Calculated properties

We ran r2SCAN on tetragonal Sc2Pt9Zn [P4/mmm] and found that its near-Fermi-level density of states (DOS, window half-width ≈ 0.4 eV) is 0.650 states/eV per atom.

When a neutral Vac_O center (next to 1 Hf and 2 Ti) in orthorhombic HfWTi2O8 [C222] (36-atom host supercell) is calculated with r2SCAN, the near-Fermi-level density of states (DOS, window half-width ≈ 0.4 eV) is 0.342 states/eV per atom, the degree of spin polarisation around EF is 79.76 %, the total spin magnetic moment of the cell is 5.989 μB and the largest local magnetic moment (spin contribution) is 0.817 μB.

When hexagonal CrRu3 [P63/mmc] is calculated with PBEsol, the near-Fermi-level density of states (DOS, window half-width ≈ 0.4 eV) is 1.036 states/eV per atom.

When tetragonal titanium trialuminide (TiAl3) [I4/mmm] is calculated with HSE06, the near-Fermi-level density of states (DOS, window half-width ≈ 0.4 eV) is 0.275 states/eV per atom.